A neutral Fe vacancy in Ba3Fe3Si2TaO14 (P321) (46-atom cell) was studied in r²SCAN (remark: not the ground state), where its calculated energy separation between the highest filled and lowest empty states equals 0.127 eV.
A neutral interstitial H atom in trigonal PtAuGa2 (P-3m1, no. 164) (36-atom cell) was studied in HSE06, where its electronic DOS in a window of about ±0.4 eV centered on the Fermi energy equals 0.294 states/eV per atom.
Within HSE06, a neutral native Cl interstitial in rhombohedral Na3LuCl6 (R-3, no. 148) (30-atom cell) (remark: doubtful: the cells may differ in a second way, such as a distortion that only some of them made, so their differences needn't come from the stated change) is found to have a calculated maximum gap around the Fermi energy of 4.090 eV and a calculated energy separation between the highest filled and lowest empty states of 2.246 eV.
A (101)-oriented surface of tetragonal V8Cr (I4/mmm, no. 139) (11.1 Å film) was studied in LDA (remark: doubtful: it includes the strain energy of another functional's geometry), where its surface energy equals 3.08 J/m^2.
Within rVV10, Ta substituting for Nb in 2H-NbSe2 (P63/mmc) (1 in 8) is found to have an electronic DOS in a window of about ±0.4 eV centered on the Fermi energy of 0.734 states/eV per atom.
A (11-20)-oriented surface of trigonal Ti6Ta2Mo (P-3, no. 147) (7.8 Å film) was studied in PBEsol, where its electronic DOS in a window of about ±0.2 eV centered on the Fermi energy equals 1.361 states/eV per atom.
Within r²SCAN, monoclinic Sr2Pd2CuGe3 (Pm, no. 6) is found to have an electronic DOS in a window of about ±0.4 eV centered on the Fermi energy of 0.499 states/eV per atom.
Within PBEsol, a (010)-oriented surface of monoclinic Y3Cu4Zn2 (C2/m, no. 12) (8.5 Å film) is found to have a work function of 3.66 eV.
Within HSE06, rhombohedral Sc4Rh2Ga (R-3m, no. 166) is found to have a calculated VBM–CBM gap of 0.00 eV.
Within r²SCAN, Zr10Ti2PdIn3 (P4mm) (middle pair) is found to have an electronic DOS in a window of about ±0.4 eV centered on the Fermi energy of 1.062 states/eV per atom and an E_int of the pair (< 0 for attraction) of -0.253 eV.
The (101) surface of Co4PdAl5 (P4/mmm) (11.0 Å film) was studied in r²SCAN, where its surface energy equals 2.39 J/m^2.
Within r²SCAN+SOC, a (101)-oriented surface of tetragonal VPd3Cu2 (P4/mmm, no. 123) (13.2 Å film) is found to have a surface energy of 1.89 J/m^2.
Within PET-OMAD-S (machine-learned potential), rhombohedral Hf6SnC (R-3, no. 148) is found to have a ΔE_f of -0.36 eV/atom.
triclinic MgGa2S2Se2 (P1, no. 1) was studied in TASK, where its hole effective mass m_h* harmonically averaged over directions equals 0.935 mₑ.
A Hf substitutional on Sr (7-fold site) in orthorhombic SrCu (Pnma, no. 62) (1 in 16) was studied in BEEF-vdW, where its electronic DOS in a window of about ±0.4 eV centered on the Fermi energy equals 0.622 states/eV per atom.
A (100)-oriented surface of tetragonal CeTiGe (P4/nmm, no. 129) (10.0 Å film) was studied in PBEsol, where its nearest-neighbor distance averaged over all atoms equals 2.748 Å and its minimum interatomic distance equals 2.602 Å.
A (10-10)-oriented surface of rhombohedral ordered PbS0.5Se0.25Te0.25 (R-3m, no. 166) (6.2 Å film) was studied in HSE12 (remark: doubtful: it includes the strain energy of another functional's geometry), where its surface energy equals 0.34 J/m^2.
Within r²SCAN+SOC, a C substitutional on Ge (site 2 of 3) in rhombohedral Sn3Si4Ge7 (R3, no. 146) (1 in 14) is found to have a substitutional energy of 2.07 eV.
A Co substitutional on Mn in tetragonal MnFe3N4 (I-42m, no. 121) (1 in 4) was studied in r²SCAN, where its electronic DOS in a window of about ±0.4 eV centered on the Fermi energy equals 0.668 states/eV per atom.
Within r²SCAN, a neutral S-on-Pd antisite in cubic Pd3Bi2S2 (I213, no. 199) (28-atom cell) is found to have a largest displacement of a host atom of 0.410 Å.
ZnCdAc4O8 (Cmmm) was studied in SG4, where its average volume per atom equals 15.5 Å^3/atom.
Within PBEsol, orthorhombic CdZn2STe2 (C222, no. 21) is found to have an electronic DOS in a window of about ±0.4 eV centered on the Fermi energy of 0.045 states/eV per atom, a VRH shear modulus G of 24.37 GPa, a VRH Young's modulus of 64.31 GPa and a Poisson's ratio ν_H in the Hill approximation of 0.320.
A Cu substitutional on Ag in cubic PtAg3 (Pm-3m, no. 221) (1 in 24) was studied in r²SCAN+SOC, where its electronic DOS in a window of about ±0.4 eV centered on the Fermi energy equals 0.341 states/eV per atom.
A neutral O-site vacancy (3-fold site) in tetragonal BaTi2Nb2O6 (P4/mmm, no. 123) (33-atom cell) was studied in r²SCAN, where its mean radial displacement of the defect's first coordination shell (positive outward) equals 0.148 Å and its largest displacement of a host atom equals 0.176 Å.